Computed values

| Compound | Symmetry | Method | Remark | Net magnetic moment [μB/atom] |
|---|---|---|---|---|
| LaCrO3 | R-3c, no. 167 | mBEEF | not the ground state | 0.6 |